Compound & Case & Functional & Remark & Adsorbate binding energy E$_b$ (more negative = stronger binding) [eV] \\
\hline
PCl$_3$ on clean α-Al$_2$O$_3$(0001) & molecularly adsorbed at 0.73 per nm² & RPBE-D3//r2SCAN+rVV10 & not checked against measurements; at best metastable, as a reacted form is lower in r2SCAN+rVV10 & -0.75 \\
C$_2$H$_6$ adsorbed on Cl-terminated Si(100)-(2×1) with one Cl per dimer atom & molecularly adsorbed at 0.85 per nm² & ωB97M-V//r2SCAN+rVV10 & not checked against measurements & -0.19 \\